First-principles data

[r2SCAN] polar orthorhombic ZrO2 (space group 29) with cation-site Ba at 3.12% and compensating O vacancies on 1.56% of the O sublattice, biaxially strained (+1%) (111) film, single Zr31BaO63 SQS, coherent polarization reversal by exchange of the polar and nonpolar spacer layers (remark: the same calculation in r2SCAN+rVV10 missed its lab check; real films switch at far lower fields): intrinsic coercive field for forward switching, from the steepest slope of the energy path = 8.4 MV/cm, theoretical intrinsic coercivity from the steepest slope of the polarization-reversal path, backward = 7.4 MV/cm
[r2SCAN] B-substituted wurtzite AlN (25% of all cation sites) with substitution limited to every second c-plane cation layer, σ = 0, Al36B12N48 cell, uniform +P → layered hexagonal → −P switching (remark: the same calculation in r2SCAN+rVV10 missed its lab check; real films switch at far lower fields): intrinsic coercive field for forward switching, from the steepest slope of the energy path = 70.2 MV/cm, theoretical intrinsic coercivity from the steepest slope of the polarization-reversal path, backward = 65.7 MV/cm
[r²SCAN+rVV10] polar orthorhombic ZrO2 (space group 29) with cation-site Sc at 6.25% and compensating O vacancies on 1.56% of the O sublattice, (111)-oriented film at +2% epitaxial strain, biaxial, one Zr30Sc2O63 special quasirandom structure, uniform switching through the t-phase (remark: this method missed its lab check; real films switch at far lower fields): intrinsic coercive field for forward switching, from the steepest slope of the energy path = 5.6 MV/cm, theoretical intrinsic coercivity from the steepest slope of the polarization-reversal path, backward = 5.8 MV/cm
[r²SCAN+rVV10] polar orthorhombic Hf0.5Zr0.5O2 (space group 29) with cation-site Ca at 3.12% and compensating O vacancies on 1.56% of the O sublattice, (001)-oriented film at -1% epitaxial strain, biaxial, one Zr16Hf15CaO63 special quasirandom structure, uniform switching through the t-phase (remark: this method missed its lab check; real films switch at far lower fields): intrinsic coercive field for forward switching, from the steepest slope of the energy path = 10.4 MV/cm, theoretical intrinsic coercivity from the steepest slope of the polarization-reversal path, backward = 8.6 MV/cm
[r²SCAN+rVV10] polar orthorhombic (Pca21) ZrO2 with Al on 6.25% of the cation sites and compensating vacancies on 1.56% of the O sites, (001) film at +2% biaxial strain, one quasi-random Zr30Al2O63 cell, uniform polarization reversal with oxygen crossing the cation planes, through Pbcm (remark: this method missed its lab check; the polar phase is strongly distorted; real films switch at far lower fields): intrinsic coercive field for forward switching, from the steepest slope of the energy path = 15.6 MV/cm, theoretical intrinsic coercivity from the steepest slope of the polarization-reversal path, backward = 17.4 MV/cm
[r²SCAN+rVV10] wurtzite AlN co-doped with Ca (25% of cation sites) and Hf (25% of cation sites), σ = 0, Al24Ca12Hf12N48 SQS (one configuration), homogeneous P reversal, wurtzite → h-BN-like → inverted wurtzite (remark: this method missed its lab check; real films switch at far lower fields): intrinsic coercive field for forward switching, from the steepest slope of the energy path = 12.7 MV/cm, theoretical intrinsic coercivity from the steepest slope of the polarization-reversal path, backward = 12.3 MV/cm
[r²SCAN+rVV10] polar orthorhombic ZrO2 (space group 29) with cation-site Y at 6.25% and compensating O vacancies on 1.56% of the O sublattice, biaxially strained (-3%) (001) film, single Zr30Y2O63 SQS, coherent polarization reversal by exchange of the polar and nonpolar spacer layers (remark: this method missed its lab check; real films switch at far lower fields): intrinsic coercive field for forward switching, from the steepest slope of the energy path = 10.2 MV/cm, theoretical intrinsic coercivity from the steepest slope of the polarization-reversal path, backward = 7.9 MV/cm
[r²SCAN+rVV10] orthorhombic Pca2₁ ZrO2, (111) film at 0% in-plane biaxial strain, single-domain switching via the tetragonal structure (remark: this method missed its lab check; real films switch at far lower fields): intrinsic coercive field for forward switching, from the steepest slope of the energy path = 11.0 MV/cm, theoretical intrinsic coercivity from the steepest slope of the polarization-reversal path, backward = 11.0 MV/cm